When the (110) surface of CoPt4Pd in P4/mmm (7.7 Å film) is calculated with WC, the magnetic moment is 0.51 μB/atom.